Computed values

Within harmonic transition-state theory on optB88-vdW//rev-vdW-DF2, MoI<sub>2</sub>* → MoI* + I* on Mo(111) (remark: the same calculation in rev-vdW-DF2 missed its lab check on barriers) is found to have a lg(k<sub>fwd</sub>/s⁻¹) at 200 °C of 8.8, a lg(k<sub>fwd</sub>/s⁻¹) at 300 °C of 9.4, a lg(k<sub>fwd</sub>/s⁻¹) at 400 °C of 9.8 and a log10 of the reverse reaction rate per site in s⁻¹ at unit coverages and 300 °C of 8.9.

Within harmonic transition-state theory on optB88-vdW//rev-vdW-DF2, the conversion of adsorbed Cp to adsorbed CHCHCHCHCH on Ru(10-11) (remark: the same calculation in rev-vdW-DF2 missed its lab check on barriers) is found to have a lg(k<sub>fwd</sub>/s⁻¹) at 200 °C of 7.0, a lg(k<sub>fwd</sub>/s⁻¹) at 300 °C of 8.1, a lg(k<sub>fwd</sub>/s⁻¹) at 400 °C of 8.8 and a decadic logarithm of the backward rate coefficient in s⁻¹ at 300 °C of 7.3.